Computed values

formula  symmetry  functional  states at the Fermi level [per eV per atom]
rhombohedral Ag3BO3  #155  r2SCAN  0.14
monoclinic Rb3Ac2PaTe6  #12  r²SCAN+rVV10  0.47
orthorhombic Y3Ir4P4  #71  r2SCAN  0.27
orthorhombic CaAu3  #59  r2SCAN  0.32